The (110) face of GaMgSc (#216) (6.8 Å film) was studied in GGA-PBEsol, where its surface energy per unit area equals 1.16 J m⁻².
Within r²SCAN, ordered Sn0.5Ge0.5Te0.125S0.125Se0.75 (#6) (remark: doubtful: the gap is so narrow that the bands may be inverted) is found to have a CBM effective mass of 0.23 mₑ.
TaNb6C2N5 (P-6m2) was studied in HISS+SOC, where its density of electronic states g(E) within roughly 0.4 eV on either side of the Fermi level equals 0.281 states/eV per atom.
Within GGA-PBEsol, the neutral Sc_i defect in GeSc (#62) (32-atom cell, Sc-rich) is found to have an E_form of 4.38 eV.
The Al_Mg defect in CaGa2Mg (#123) (1 in 8) was studied in HSE, where its density of electronic states g(E) within roughly 0.4 eV on either side of the Fermi level equals 0.294 states/eV per atom.
Within LDA, the (100) surface of Gd2S3-type Sc2O3 (Pnma) (5.6 Å film) is found to have an electron affinity (EA) of 3.51 eV.
Within HSE, the (10-10) surface of Hf3Zr3GaSb2 (P-62m) (19.5 Å film) is found to have a theoretical energy gap of 0.00 eV.
BaCaAs2 (P-6m2) was studied in r²SCAN, where its incompressibility equals 42 GPa.
Within vdW-DF-cx, the Fe_Ni defect (site 2 of 2) in kagome-staircase Ni3O8V2 (1 in 6) (remark: doubtful: it includes the strain energy of another functional's geometry) is found to have a substitution energy of -0.71 eV.
Within r²SCAN, the (110) face of Al5NiPt2Ru2 (#123) (8.6 Å film) is found to have a work function φ of 4.88 eV.
The (100) face of tetragonal AgO3Ta (11.0 Å film) was studied in GGA-PBEsol, where its ionization potential (IP) equals 6.17 eV.
The (110) surface of Ti2W2C3 (C2/m) (8.7 Å film) was studied in r²SCAN, where its density of electronic states g(E) within roughly 0.2 eV on either side of the Fermi level equals 0.485 states/eV per atom.